Relaxed structures from a DFT study of RuO4 adsorbed on Ru/Si-terminated CsCl-type RuSi(110) precovered with 12.3 O per nm²

They can include metastable forms and reference structures, such as a clean host or a free molecule. Learned potentials proposed many of the starting structures, and made any amorphous part.

A slab (O16Ru33Si32, net moment 0.9 μB), relaxed in rev-vdW-DF2 with the first 32 atoms held:
81
Lattice="10.1525 0 0 -3.3842 9.5719 0 0 0 22.5" pbc="T T F"
Ru 0.846 1.196 6
Si 3.384 1.196 6
Ru 5.922 1.196 6
Si 8.46 1.196 6
Si 0 3.59 6
Ru 2.538 3.59 6
Si 5.076 3.59 6
Ru 7.614 3.59 6
Ru -0.846 5.982 6
Si 1.692 5.982 6
Ru 4.23 5.982 6
Si 6.768 5.982 6
Si -1.692 8.375 6
Ru 0.846 8.375 6
Si 3.384 8.375 6
Ru 5.922 8.375 6
Si 0 0 8.072
Ru 2.538 0 8.072
Si 5.076 0 8.072
Ru 7.614 0 8.072
Ru -0.846 2.393 8.072
Si 1.692 2.393 8.072
Ru 4.23 2.393 8.072
Si 6.768 2.393 8.072
Si -1.692 4.786 8.072
Ru 0.846 4.786 8.072
Si 3.384 4.786 8.072
Ru 5.922 4.786 8.072
Ru -2.538 7.179 8.072
Si 0 7.179 8.072
Ru 2.538 7.179 8.072
Si 5.076 7.179 8.072
Ru 0.803 1.161 10.036
Ru 5.922 1.199 10.046
Ru 2.528 3.579 10.033
Ru 7.601 3.598 10.046
Ru -0.849 5.967 10.028
Ru 4.244 6 10.034
Ru 0.86 8.383 10.028
Si 3.388 1.208 10.139
Si 8.412 1.242 10.136
Si 0.005 3.559 10.132
Si 5.076 3.589 10.103
Si 1.696 5.972 10.108
Si 3.411 8.371 10.114
Ru 5.924 8.415 10.075
Si 6.775 5.982 10.151
Si -1.614 8.325 10.175
Ru 0.784 4.802 12.027
Ru 2.522 7.205 12.043
Si -3.145 9.428 12.003
Ru 2.521 0.117 12.139
Ru 4.278 2.391 12.11
Ru 5.931 4.747 12.121
Ru 4.222 9.561 12.136
Ru 9.212 2.442 12.164
Ru 7.608 7.148 12.184
O 2.431 5.447 12.994
O 5.916 2.983 13.148
O 0.766 3.076 13.141
O 4.18 7.774 13.127
O 9.346 0.542 13.154
O 4.214 0.695 13.239
O 7.505 5.354 13.239
Si 3.752 4.517 13.272
Si 2.084 9.254 13.361
Si 2.022 2.076 13.573
Si 7.287 2.202 13.646
Si -1.419 4.322 13.639
Si 5.521 6.907 13.599
Si -0.343 7.25 13.677
O 1.309 7.848 13.938
O -0.257 5.519 14.012
O 3.172 3.203 14.134
O 6.644 0.683 14.171
O 4.791 5.478 14.171
Ru -2.522 8.954 14.378
O 1.55 1.151 14.835
O 7.991 3.265 14.764
O 6.221 7.682 14.849
O -1.086 7.874 15.018

A slab (O16Ru33Si32, net moment 0.9 μB), relaxed in rev-vdW-DF2 with the first 32 atoms held:
81
Lattice="10.1525 0 0 -3.3842 9.5719 0 0 0 22.5" pbc="T T F"
Ru 0.846 1.196 6
Si 3.384 1.196 6
Ru 5.922 1.196 6
Si 8.46 1.196 6
Si 0 3.59 6
Ru 2.538 3.59 6
Si 5.076 3.59 6
Ru 7.614 3.59 6
Ru -0.846 5.982 6
Si 1.692 5.982 6
Ru 4.23 5.982 6
Si 6.768 5.982 6
Si -1.692 8.375 6
Ru 0.846 8.375 6
Si 3.384 8.375 6
Ru 5.922 8.375 6
Si 0 0 8.072
Ru 2.538 0 8.072
Si 5.076 0 8.072
Ru 7.614 0 8.072
Ru -0.846 2.393 8.072
Si 1.692 2.393 8.072
Ru 4.23 2.393 8.072
Si 6.768 2.393 8.072
Si -1.692 4.786 8.072
Ru 0.846 4.786 8.072
Si 3.384 4.786 8.072
Ru 5.922 4.786 8.072
Ru -2.538 7.179 8.072
Si 0 7.179 8.072
Ru 2.538 7.179 8.072
Si 5.076 7.179 8.072
Ru 5.906 1.199 10.043
Ru 2.538 3.557 10.017
Ru 4.236 5.99 10.031
Ru 0.85 8.362 10.029
Ru 5.929 8.429 10.023
Ru 0.805 1.174 10.069
Si 3.389 1.178 10.14
Si 0.043 3.518 10.119
Si 5.077 3.581 10.112
Ru 7.61 3.583 10.062
Ru -0.89 5.931 10.096
Si 1.73 5.994 10.088
Si 6.709 5.972 10.137
Si 3.419 8.384 10.138
Si 8.411 1.235 10.181
Si -1.611 8.326 10.178
Ru 0.952 4.812 12.01
Ru 2.546 7.224 12.028
Si -3.22 9.447 11.978
Ru 4.23 2.398 12.104
Ru 5.918 4.714 12.127
Ru 7.354 7.171 12.148
Ru 2.529 0.006 12.194
Ru 7.499 0.062 12.174
Ru 9.273 2.485 12.187
Si -1.215 5.307 12.475
O 2.507 5.484 13.047
O 9.319 0.607 13.119
O 5.874 2.955 13.138
O 0.828 3.094 13.113
O 4.199 0.706 13.187
O 4.098 7.841 13.215
Si 3.809 4.535 13.34
O 7.498 5.295 13.259
Si 2.059 2.107 13.604
O -0.202 6.069 13.623
Si 2.213 9.504 13.647
Si 7.054 1.926 13.733
Si 5.469 7.013 13.664
Si -0.139 7.739 13.738
O 8.346 2.795 14.079
O 1.511 8.041 14.064
O 3.21 3.223 14.185
O 4.85 5.523 14.201
Ru -2.563 9.017 14.38
O 6.228 0.938 14.826
O 1.535 1.195 14.845
O 6.164 7.808 14.915
O -1.017 8.133 15.074

A slab (O16Ru33Si32, net moment 1.8 μB), relaxed in rev-vdW-DF2 with the first 32 atoms held:
81
Lattice="10.1525 0 0 -3.3842 9.5719 0 0 0 22.5" pbc="T T F"
Ru 0.846 1.196 6
Si 3.384 1.196 6
Ru 5.922 1.196 6
Si 8.46 1.196 6
Si 0 3.59 6
Ru 2.538 3.59 6
Si 5.076 3.59 6
Ru 7.614 3.59 6
Ru -0.846 5.982 6
Si 1.692 5.982 6
Ru 4.23 5.982 6
Si 6.768 5.982 6
Si -1.692 8.375 6
Ru 0.846 8.375 6
Si 3.384 8.375 6
Ru 5.922 8.375 6
Si 0 0 8.072
Ru 2.538 0 8.072
Si 5.076 0 8.072
Ru 7.614 0 8.072
Ru -0.846 2.393 8.072
Si 1.692 2.393 8.072
Ru 4.23 2.393 8.072
Si 6.768 2.393 8.072
Si -1.692 4.786 8.072
Ru 0.846 4.786 8.072
Si 3.384 4.786 8.072
Ru 5.922 4.786 8.072
Ru -2.538 7.179 8.072
Si 0 7.179 8.072
Ru 2.538 7.179 8.072
Si 5.076 7.179 8.072
Ru 0.842 1.212 10.004
Ru -0.862 6.003 10.024
Ru 4.25 6.002 10.044
Ru 5.917 8.361 10.007
Si 8.504 1.131 10.052
Ru 5.947 1.224 10.068
Si -0.001 3.626 10.112
Ru 2.518 3.607 10.053
Ru 7.569 3.57 10.075
Si 1.747 5.979 10.118
Si -1.711 8.386 10.137
Ru 0.885 8.364 10.053
Si 3.373 1.173 10.162
Si 5.008 3.628 10.167
Si 3.41 8.354 10.174
Si 6.79 5.955 10.276
Si 6.845 2.278 12.007
Ru 9.27 2.436 12.006
Ru 0.731 4.888 12.046
Ru -2.539 7.266 12.069
Ru -0.835 9.484 12.066
Ru 4.284 9.545 12.134
Ru 4.086 2.402 12.172
Ru 5.93 4.728 12.173
Ru 2.631 7.171 12.154
O 9.598 0.526 12.562
Si -0.047 7.232 12.754
O 4.166 0.597 13.106
O 0.685 3.123 13.078
O 2.373 5.431 13.082
O 4.425 7.692 13.206
O 5.892 2.863 13.308
Si 3.536 4.338 13.529
Si 2.046 9.189 13.528
Si 2.078 2.337 13.572
O -0.763 5.97 13.692
Si 7.908 5.125 13.795
Si 5.785 6.765 13.775
O 1.145 7.799 13.903
O 4.744 5.339 14.003
Si -0.083 0.265 14.143
O 6.723 8.204 14.13
O 1.481 0.878 14.158
Ru 7.45 1.817 14.348
O 8.312 3.612 14.261
O 2.738 3.41 14.688
O 6.26 0.289 14.753
O 6.915 5.935 14.818
O 9.053 0.976 15.164

A slab (O16Ru33Si32, net moment 1 μB), relaxed in rev-vdW-DF2 with the first 32 atoms held:
81
Lattice="10.1525 0 0 -3.3842 9.5719 0 0 0 22.5" pbc="T T F"
Ru 0.846 1.196 6
Si 3.384 1.196 6
Ru 5.922 1.196 6
Si 8.46 1.196 6
Si 0 3.59 6
Ru 2.538 3.59 6
Si 5.076 3.59 6
Ru 7.614 3.59 6
Ru -0.846 5.982 6
Si 1.692 5.982 6
Ru 4.23 5.982 6
Si 6.768 5.982 6
Si -1.692 8.375 6
Ru 0.846 8.375 6
Si 3.384 8.375 6
Ru 5.922 8.375 6
Si 0 0 8.072
Ru 2.538 0 8.072
Si 5.076 0 8.072
Ru 7.614 0 8.072
Ru -0.846 2.393 8.072
Si 1.692 2.393 8.072
Ru 4.23 2.393 8.072
Si 6.768 2.393 8.072
Si -1.692 4.786 8.072
Ru 0.846 4.786 8.072
Si 3.384 4.786 8.072
Ru 5.922 4.786 8.072
Ru -2.538 7.179 8.072
Si 0 7.179 8.072
Ru 2.538 7.179 8.072
Si 5.076 7.179 8.072
Ru 0.802 1.159 10.048
Ru 2.508 3.615 10.006
Ru 7.603 3.603 10.028
Ru -0.838 5.985 10.021
Ru 4.254 5.997 10.028
Si 3.346 1.224 10.095
Ru 5.9 1.203 10.051
Si 8.385 1.232 10.139
Si 0.003 3.539 10.14
Si 1.689 5.999 10.129
Ru 0.852 8.388 10.066
Si 3.411 8.36 10.091
Ru 5.956 8.396 10.077
Si 5.069 3.611 10.155
Si 6.786 5.97 10.169
Si -1.594 8.329 10.211
Ru 9.285 2.358 12.034
Ru 0.785 4.771 11.997
Ru 2.549 7.217 12.033
Si -3.148 9.341 12.028
Ru 4.042 2.526 12.11
Ru 6.023 4.762 12.133
Ru 4.2 9.446 12.107
Ru 2.574 0.137 12.182
Ru -2.482 7.091 12.208
O 2.133 2.125 12.764
Si 1.482 9.327 12.898
O 5.79 2.963 12.984
O 2.445 5.426 12.964
O 4.207 7.706 13.149
O 9.399 0.525 13.152
Si 6.985 1.878 13.16
O 7.746 5.171 13.226
Si -1.033 4.229 13.631
Si 3.606 4.42 13.572
Si 5.538 6.818 13.562
Si -0.403 7.329 13.726
O 6.106 0.567 13.823
O 1.209 7.903 13.801
O -0.121 5.68 13.904
O 8.105 2.78 13.98
O 4.844 5.375 14.158
Si 1.651 2.529 14.345
O 0.252 3.358 14.42
Ru -2.519 8.937 14.424
O 2.88 3.56 14.793
O 6.277 7.593 14.798
O 1.531 1.083 15.071
O -1.107 7.855 15.124

A slab (O12Ru32Si32), relaxed in rev-vdW-DF2 with the first 32 atoms held:
76
Lattice="10.1525 0 0 -3.3842 9.5719 0 0 0 22.5" pbc="T T F"
Ru 0.846 1.196 6
Si 3.384 1.196 6
Ru 5.922 1.196 6
Si 8.46 1.196 6
Si 0 3.59 6
Ru 2.538 3.59 6
Si 5.076 3.59 6
Ru 7.614 3.59 6
Ru -0.846 5.982 6
Si 1.692 5.982 6
Ru 4.23 5.982 6
Si 6.768 5.982 6
Si -1.692 8.375 6
Ru 0.846 8.375 6
Si 3.384 8.375 6
Ru 5.922 8.375 6
Si 0 0 8.072
Ru 2.538 0 8.072
Si 5.076 0 8.072
Ru 7.614 0 8.072
Ru -0.846 2.393 8.072
Si 1.692 2.393 8.072
Ru 4.23 2.393 8.072
Si 6.768 2.393 8.072
Si -1.692 4.786 8.072
Ru 0.846 4.786 8.072
Si 3.384 4.786 8.072
Ru 5.922 4.786 8.072
Ru -2.538 7.179 8.072
Si 0 7.179 8.072
Ru 2.538 7.179 8.072
Si 5.076 7.179 8.072
Ru 0.815 1.18 10.011
Ru 5.915 1.201 10.019
Ru 2.528 3.597 10.044
Ru 7.607 3.599 10.016
Ru 0.845 8.383 10.047
Si 3.36 1.191 10.136
Si 8.415 1.224 10.124
Si 5.057 3.595 10.087
Ru -0.855 5.987 10.052
Si 1.698 5.981 10.106
Ru 4.246 6.006 10.051
Si 3.4 8.38 10.149
Ru 5.959 8.39 10.054
Si 0.002 3.591 10.155
Si 6.79 6.008 10.156
Si -1.656 8.356 10.227
Ru 2.464 0.203 12.126
Ru 4.313 2.386 12.094
Ru 9.242 2.359 12.101
Ru 5.929 4.676 12.1
Ru 0.806 4.837 12.1
Ru 2.528 7.186 12.112
Si -3.312 9.54 12.096
Ru 4.327 9.537 12.093
Ru 7.566 7.122 12.23
O 5.994 2.888 13.091
O 7.533 5.249 13.137
O 2.488 5.436 13.098
Si -0.197 6.995 13.093
O 4.226 0.67 13.18
O 0.734 3.069 13.237
O 4.229 7.776 13.174
Si 2.118 2.196 13.279
Si 3.811 4.505 13.368
Si 5.528 6.8 13.42
Si 2.023 9.16 13.356
Si 7.363 2.048 13.584
Si -1.415 4.22 13.609
O -0.321 5.473 14.031
O 1.082 7.834 13.975
O 6.609 0.559 14.136
O 3.184 3.175 14.194
O 4.848 5.482 14.272
O 8.004 3.165 14.724
